{"compound": "Al5GaSr3Ba2", "space_group": "#187", "method": "DFT-r2SCAN", "plasma frequency [eV]": 2.27, "rms Fermi velocity [×10⁵ m/s]": 3.01, "resistivity times mean free path [×10⁻¹⁶ Ω m²]": 32.9, "lowest plasma frequency [eV]": 2.21, "highest plasma frequency [eV]": 2.29, "resistivity times mean free path along best axis [×10⁻¹⁶ Ω m²]": 32.8}